formula; symmetry; system; theory; result
ordered TaAs1.5P0.5; C2/m, #12; arsenic-site antimony (8-fold site), 1 in 18; HSE06; electronic DOS in a window of about ±0.4 eV centered on the Fermi energy 0.085 states/eV per atom
Mg4YPt2; P42/mnm, #136; magnesium-site indium, 1 in 32; r²SCAN; electronic DOS in a window of about ±0.4 eV centered on the Fermi energy 0.490 states/eV per atom
HfCo2Al; Fm-3m; Ta substituting for Hf, 1 in 8; PBEsol; "electronic DOS in a window of about ±0.4 eV centered on the Fermi energy 0.550 states/eV per atom; degree of spin polarisation around EF 29.91 %; net μ_spin per cell 8.735 μ_B; largest on-site spin moment 0.625 μ_B"
MgSn3; I4/mmm, #139; tin-site indium (site 2 of 2), 1 in 24; LDA; electronic DOS in a window of about ±0.4 eV centered on the Fermi energy 0.468 states/eV per atom
Y3Rh2AgIn3; P31m; neutral In vacancy, 27-atom cell; HSE06; electronic DOS in a window of about ±0.4 eV centered on the Fermi energy 0.476 states/eV per atom
ordered Sc3Ga0.25Al0.75; P4/mmm, #123; neutral scandium vacancy defect (site 3 of 5), 32-atom cell; optPBE-vdW; electronic DOS in a window of about ±0.4 eV centered on the Fermi energy 1.304 states/eV per atom
Nb2CSSe; -; neutral sulfur vacancy defect in a sheet, 35-atom cell; r²SCAN; electronic DOS in a window of about ±0.4 eV centered on the Fermi energy 0.293 states/eV per atom
Hf2ZrNb2S10; P3m1, #156; niobium-site bismuth (site 1 of 2), 1 in 6; rMS-RPBEl; electronic DOS in a window of about ±0.4 eV centered on the Fermi energy 0.339 states/eV per atom
TaRuPd2; P4/mmm, #123; -; r2SCAN+SOC; electronic DOS in a window of about ±0.4 eV centered on the Fermi energy 0.637 states/eV per atom
Pt2Si3; P63/mmc; Re substituting for Pt, 25% Re; v2-sregTM; electronic DOS in a window of about ±0.4 eV centered on the Fermi energy 0.382 states/eV per atom
Hf23WO6; C2, #5; -; HSE06; electronic DOS in a window of about ±0.4 eV centered on the Fermi energy 0.417 states/eV per atom
Hf2TaS3Se3; -; sheet; r²SCAN; electronic DOS in a window of about ±0.4 eV centered on the Fermi energy 0.406 states/eV per atom
La10Sn3Sb3; P-62m, #189; neutral tin vacancy defect, 32-atom cell; r²SCAN; electronic DOS in a window of about ±0.4 eV centered on the Fermi energy 1.034 states/eV per atom
Zr4Zn2In5; P2/m, #10; -; r2SCAN+SOC; electronic DOS in a window of about ±0.4 eV centered on the Fermi energy 0.402 states/eV per atom
Mg8LaSb6; R-3, #148; -; LDA; electronic DOS in a window of about ±0.4 eV centered on the Fermi energy 0.213 states/eV per atom
NbWCo6; P-6m2, #187; neutral interstitial carbon atom, 24-atom cell; r²SCAN; "electronic DOS in a window of about ±0.4 eV centered on the Fermi energy 0.610 states/eV per atom; degree of spin polarisation around EF -6.85 %; net μ_spin per cell 7.483 μ_B; largest on-site spin moment 0.686 μ_B"